Compound, Case, Theory, Remark, "Shortest distance across the site, As-As (charge state +1) [Å]"
"ordinary bond between two As atoms in the near-interface region of Al2O3 on (001)-oriented, As-terminated In0.5Ga0.5As", "1.2 Å into the In0.5Ga0.5As from interface 2, the lower As-terminated (001) face of In0.5Ga0.5As against Al2O3, at a site bonded to 1 Al + 1 As + 1 Ga + 1 In", DFT-HSE06, one site in one model, 4.87